Within r2SCAN, Au5 La1 Sc4 (No. 123) is found to have a per-atom electron population of the occupied La(5d) states of 2.4, a band center ε_5d − E_F of occupied La states of -2.05 eV, a per-atom electron population of the occupied La(4f) states of 0.2, a band center ε_4f − E_F of occupied La states of -1.76 eV, a per-atom electron population of the occupied Sc(3d) states of 1.8 and a band center ε_3d − E_F of occupied Sc states of -2.48 eV.
Cr1 Cu3 S1 Te3 (No. 160) was studied in r2SCAN, where its per-atom electron population of the occupied Cu(3d) states equals 9.7, its band center ε_3d − E_F of occupied Cu states equals -2.70 eV, its per-atom electron population of the occupied Cr(3d) states equals 5.1, its band center ε_3d − E_F of occupied Cr states equals -2.28 eV, its per-atom electron population of the occupied Te(5s) states equals 1.8 and its band center ε_5s − E_F of occupied Te states equals -11.46 eV.
Ac1 K1 O3 Pd1 (No. 12) was studied in r2SCAN, where its per-atom electron population of the occupied Ac(5f) states equals 0.4, its band center ε_5f − E_VBM of occupied Ac states equals -2.48 eV, its per-atom electron population of the occupied O(2p) states equals 4.8 and its band center ε_2p − E_VBM of occupied O states equals -2.75 eV.
Within r2SCAN, La1 N3 Ta1 (No. 12) is found to have a per-atom electron population of the occupied La(5d) states of 1.4, a band center ε_5d − E_VBM of occupied La states of -3.45 eV, a per-atom electron population of the occupied La(4f) states of 0.2, a band center ε_4f − E_VBM of occupied La states of -2.36 eV, a per-atom electron population of the occupied Ta(5d) states of 2.7 and a band center ε_5d − E_VBM of occupied Ta states of -4.22 eV.